Calculated properties

Formula; Symmetry; Case; Functional; Remark; Result; experiment
ZnCoFeCr(110); #216; 8.2 Å film; LDA; doubtful; total magnetic moment per atom 0.95 μB per atom; -
VSiC₂; #160; -; GGA-PBEsol; -; lowest optical phonon frequency at Γ (imaginary shown as negative) 167.2 cm⁻¹; -
GaLiHf(112̄0); #187; 8.8 Å film; GGA-PBE; -; surface energy per unit area 1.38 J/m2; -
NbW3; Cmmm; (010) surface, 4.5 Å film; GGA-PBEsol; -; surface energy per unit area 3.22 J/m2; -
ordered GaSe₀.₇₅S₀.₂₅; #156; substitutional Ge impurity at the Ga site (site 1 of 4), 1 in 16; LDA; doubtful: the moment doesn't fit the electron count, so bands are partly filled on this k-mesh; "M_tot per cell 0.556 μ_B; maximum local spin moment 0.103 μ_B"; -
chromium niobate(100); #119; 3.9 Å film; MACE-MPA-0 (machine-learned potential); -; surface energy per unit area 0.63 J/m2; -
zinc-blende gallium antimonide(110); -; 10.8 Å film; SCAN; -; electron affinity χ 4.09 eV; electron affinity = 4.06 eV (single crystal, (110) face, photoelectric threshold minus gap)
Sn₂GeSi₃N₈; #6; -; PW91; -; mean atomic volume 12.7 Å³ per atom; -